Simulation summary

formula	space group	theory	Ba–neighbour distance averaged over the 5 closest atoms [Å]
Ba<sub>6</sub>S<sub>5</sub>	C2/m	r2SCAN	3.206